Simulation summary

Ba2LaNbO6 (R-3) by HSE06 => calculated smallest direct gap 4.711 eV
TaGaO4 (I4_1md) by LDA => calculated smallest direct gap 2.239 eV
MgCdZn2Te4 (P-42m) by HSE06 => calculated smallest direct gap 2.159 eV
ZnCu2SiSe2Te2 (Fmm2), +1% axial strain in the [001] direction by HSE06 => calculated smallest direct gap 1.071 eV, energy relative to the unstrained cell 0.377 meV/atom, uniaxial stress, positive in tension 0.533 GPa
SrZnSi2N4 (I-4) by WC => calculated smallest direct gap 2.113 eV
Cd2Pb2S3Se (R-3m) by HISS+SOC => calculated smallest direct gap 1.270 eV
V2PdO6 (P-1), with the lattice vectors of CuV2O6 by TPSSh => calculated smallest direct gap 1.865 eV
MgNa2SiSe4 (I-42m), on the lattice of MgAg2SiSe4 by HISS+SOC => calculated smallest direct gap 3.556 eV
SnZnAg2Se3S (Cm) by GW (G0W0 from HSE06) => calculated smallest direct gap 0.972 eV
AlInSc2N4 (R3m) by HSE06 => calculated smallest direct gap 2.779 eV
3R-MoSSe (R3m), at 4 GPa by TASK => calculated smallest direct gap 1.829 eV
LiCd2GaO4 (I-42m), on the lattice of LiZn2GaO4 by r²SCAN => calculated smallest direct gap 1.509 eV